Simulation summary

compound; space group; system; method; remark; highest Γ-point phonon frequency [1/cm]
BaMg2LaFe; P4/mmm; -; SevenNet-l3i5 (machine-learned potential); without LO-TO splitting; 249
Ag2BaNb2O7; I4/mmm; -; MACE-MPA-0 (machine-learned potential); without LO-TO splitting; 694
CsAuO; Cmcm; -; MACE-MPA-0 (machine-learned potential); "doubtful: it relaxed to a cell whose proportions differ from the given one's by over 8%; without LO-TO splitting"; 541
LaFeIrSi2; I-4m2; -; MACE-MPA-0 (machine-learned potential); without LO-TO splitting; 382
BaPd2Zn; Pmmn; -; GGA-PBEsol; without LO-TO splitting; 228
Ag2CuAsO4; P1; -; MACE-MPA-0 (machine-learned potential); without LO-TO splitting; 725
SrCu2SnSb2; P-3m1; -; PET-MAD-S 1.6 (machine-learned potential); without LO-TO splitting; 192
TiNb3P4; Pmm2; -; PET-OMat-S (machine-learned potential); without LO-TO splitting; 394
Ta8Co; I4/mmm; -; GGA-PBEsol; without LO-TO splitting; 182
LaHI2; R3m; -; rVV10; without LO-TO splitting; 870
ZrPd5Ag2; I4/mmm; -; MACE-MPA-0 (machine-learned potential); without LO-TO splitting; 183
ordered Si0.5Sn0.5; P63mc; +3% biaxial strain in the (0001) plane, other dimensions held; r2SCAN meta-GGA; without LO-TO splitting; 330
Pb3FeNb2O9; P-3m1; -; PET-OMat-S (machine-learned potential); without LO-TO splitting; 787
W8Pt; I4/mmm; -; GGA-PBEsol; without LO-TO splitting; 204
WMo2NbSe8; P3m1; -; r²SCAN+D3(BJ); without LO-TO splitting; 349
W3NbSe8; P-6m2; -; GFN1-xTB (tight binding); without LO-TO splitting; 309
CaAuAg3; I4mm; -; GGA-PBEsol; without LO-TO splitting; 180
HfAlPd6; P4/mmm; -; PET-OMat-S (machine-learned potential); without LO-TO splitting; 234
Lu3O; R-3c; -; MACE-MPA-0 (machine-learned potential); without LO-TO splitting; 260
NaYIn2Cl6; R3; -; PET-OMat-S (machine-learned potential); without LO-TO splitting; 257
CaFeCoC2; I-4m2; -; HISS; without LO-TO splitting; 667
K2HgCl4; C2/m; -; GGA-PBEsol; without LO-TO splitting; 261
ScNi3Si2; P6/mmm; -; MACE-MPA-0 (machine-learned potential); without LO-TO splitting; 397
PbTl2Se2O8; R-3m; -; SevenNet-0 (machine-learned potential); without LO-TO splitting; 828
C18H18Br2N2O2; P-1; -; rVV10; without LO-TO splitting; 3306
Hf2GeSiO8; P-4m2; +1.5% biaxial strain in the (001) plane, other dimensions held; GGA-PBEsol; without LO-TO splitting; 814
Cr8N; P42/mnm; -; GGA-PBEsol; without LO-TO splitting; 747
LaH2I; R-3m; -; PET-OMAD-S+D3(BJ) (machine-learned potential); without LO-TO splitting; 1001
C22H14N2; P21/c; at 1.5 GPa; HSE06+D3(BJ); without LO-TO splitting; 3605
XeCl2; I4/mmm; -; SevenNet-0+D3(BJ) (machine-learned potential); "doubtful: it relaxed to a cell whose proportions differ from the given one's by over 8%; without LO-TO splitting"; 532
Al3N2As; I-4m2; -; r2SCAN meta-GGA; without LO-TO splitting; 639
C3H6N8; P-1; -; PET-OMAD-S+D3(BJ) (machine-learned potential); without LO-TO splitting; 3369